Computed values

Q: What does r²SCAN give for bismuth at a substitutional site complexed with tellurium at a substitutional site in diamond cubic silicon (spin-polarized, total moment 0 μB at charge state +3 and 1 μB at charge state +2) (remark: one charge is never the lowest (negative U); the pair isn't bound at some charges; one charge would lose its carrier to a band)?
A: The mass-weighted structural difference ΔQ = (Σ mi ΔR_i²)^½ between charge states +3 and +2 is 3.68 amu^½ Å and the maximum atomic displacement between charge states +3 and +2 is 0.25 Å.